We ran ωB97M-V//r²SCAN+rVV10 on the reaction GeH4 → GeH3* + H* (opening one of the surface's Si-Si bonds) on Si(100)-(2×1), with one H on each dimer atom (1.18 nm² cell) (remark: not checked against measurements) and found that its reaction energy to the adsorbed products, relative to the separated reactants is -0.37 eV.
When the elementary step MoO₂* → MoO* + O* on Si-covered Mo(321) with 16.2 preadsorbed Si atoms per nm² (1.11 nm² surface supercell) is calculated with rev-vdW-DF2 (remark: this method puts whole depositions too far uphill; the surface itself rearranges), the ΔE_rxn (species adsorbed separately) is -0.01 eV.
When the reaction [C5H7O2]* + Ru(chd)(CO)3 → [C5H7O2]Ru(chd)(CO)2* + CO (Ru(chd)(CO)3 = tricarbonyl(1,3-cyclohexadiene)ruthenium) at a full inhibitor layer of acetylacetone (enol) (bound by Hacac + NH2* → C5H7O2* + NH3; 3.4 per nm²), less one molecule per cell, on amorphous Si3N4 with 4.3 NH2 and 4.3 NH per nm² (1.16 nm² cell) is calculated with ωB97M-V//r²SCAN+rVV10 (remark: not checked against measurements; its edge-sharing tetrahedra may be unusually reactive; one patch of a glass that a learned potential made; the slab has a lower form), the reaction energy to the adsorbed products, relative to the separated reactants is 0.55 eV.
When *WCl₅ + *H → *WCl₄ + *HCl on W(110) is calculated with RPBE//rev-vdW-DF2 (remark: this method puts whole depositions too far uphill), the ΔE_rxn (species adsorbed separately) is 1.44 eV.
We ran rev-vdW-DF2//r²SCAN+rVV10 on the etch step (*Si)GeCl3 + Cl2(g) → *SiCl + GeCl4(g) (Cl2 breaking the last Ge-Si back bond; once the site has reacted with 2 Cl2) on 2×1-reconstructed Si₀.₅Ge₀.₅(100) surface, one Cl per dimer atom (initial bond lengths at one Ge site: Ge–Cl 2.17, 2.17, 2.17 Å, Ge–Si 2.52 Å, cell area 1.22 nm²) (remark: not checked against measurements; includes the strain of a crowded layer; one random arrangement of the alloy) and found that its ΔE (separated reactants → separated products) is -3.29 eV.
We ran rev-vdW-DF2 on the reaction Ni(CH2CHCH2)(Cp)* → Ni(CH2CHCH2)* + (Cp)* on Ni/Si-terminated NiSi(111) (remark: this method puts whole depositions too far uphill) and found that its ΔE_rxn (species adsorbed separately) is -2.33 eV.
When the reaction Ru(C2H5)Cl(CO)3* + H* → RuCl(CO)3* + C2H6* on Ru(0001) is calculated with RPBE//rev-vdW-DF2 (remark: this method puts whole depositions too far uphill; a ligand is bound by another atom than usual), the ΔE_rxn (species adsorbed separately) is -0.57 eV.
When the reaction SiClN(CH3)2* → SiN(CH3)2* + Cl* on Si-terminated IrSi(011) (axes b < a < c) is calculated with RPBE//rev-vdW-DF2 (remark: not checked against measurements), the ΔE_rxn (species adsorbed separately) is 0.37 eV.
We ran RPBE//rev-vdW-DF2 on the dissociation of adsorbed C₂H₄ into adsorbed CH₂CH and H on CH₃C-precovered Ir(111) (3.9 CH₃C per nm²) (1.03 nm² surface supercell) (remark: not checked against measurements) and found that its ΔE_rxn (species adsorbed separately) is -0.02 eV.
We ran optB88-vdW//rev-vdW-DF2 on the dissociation step *CH₂C → *CH₂ + *C on the Si-terminated (10-12) facet of TaSi₂ (remark: not checked against measurements; the surface itself rearranges) and found that its ΔE_rxn (species adsorbed separately) is 0.51 eV.
We ran r²SCAN+rVV10//rev-vdW-DF2 on cleavage of the Al–CH₃CH(CH₂)CH₃ bond in adsorbed Al(CH₃CH(CH₂)CH₃)(CH₂CHCH₂), yielding Al(CH₂CHCH₂)* + CH₃CH(CH₂)CH₃*, on Al/Ni-terminated NiAl(110) (remark: this method puts whole depositions too far uphill) and found that its ΔE_rxn (species adsorbed separately) is 0.49 eV.
We ran optB88-vdW//rev-vdW-DF2 on the elementary step OH(ads) → H(ads) + O(ads) on the Si-terminated (011) surface of MnP-type RhSi (axes b < a < c) (remark: not checked against measurements) and found that its ΔE_rxn (species adsorbed separately) is 1.00 eV.
We ran rev-vdW-DF2 on CH₃OH(ads) → CH₂OH(ads) + H(ads) on Si-terminated NbSi₂(10-12) (remark: not checked against measurements) and found that its ΔE_rxn (species adsorbed separately) is -0.38 eV.
When CH₂C(ads) → CHC(ads) + H(ads) on hexagonal MoSi₂(10-11) (Si termination) is calculated with optB88-vdW//rev-vdW-DF2 (remark: not checked against measurements), the ΔE_rxn (species adsorbed separately) is -0.04 eV.
We ran RPBE//rev-vdW-DF2 on the reaction Al(CH3CH(CH2)CH3)2(CH3CH(CH3)O)* → Al(CH3CH(CH2)CH3)2* + CH3CH(CH3)O* on Al-terminated γ-TiAl(110) (remark: this method puts whole depositions too far uphill) and found that its ΔE_rxn (species adsorbed separately) is 0.03 eV.
We ran HSE06-D3(BJ)//r²SCAN+rVV10 on the ligand transfer F* + TiCl4 → Cl* + TiFCl3, which hands Cl to a top Hf atom (originally bonded to 5 F and 3 O) on surface-fluorinated monoclinic HfO₂(-111) (F coverage: 18.3 atoms/nm²) (surface unit cell of 1.31 nm²) (remark: not checked against measurements; the ligand ends on another atom; the starting site has a lower form; the surface is metastable, as it has a lower form) and found that its ΔE (separated reactants → separated products) is 0.01 eV and its desorption energy (E_des) of the gas-phase product is 0.48 eV.